Simulation summary

With GGA-PBEsol, we obtain for rutile stannic oxide (P42/mnm) an energy relative to the Fddd structure of -482.1 meV/atom.

Calculations on low quartz (silicon dioxide) with r²SCAN (remark: doubtful: it includes the strain energy of another functional's geometry) yield an energy relative to the Fddd structure of -13.28 meV/atom.

Calculations on tetragonal titanium disilicide (I4/mmm) with rSCAN (remark: doubtful: it includes the strain energy of another functional's geometry) yield an energy relative to the Fddd structure of 210.1 meV/atom.

Calculations on cubic hafnium disilicide (Fm-3m) with MACE-MPA-0 (machine-learned potential) yield an energy relative to the Fddd structure of 704.1 meV/atom.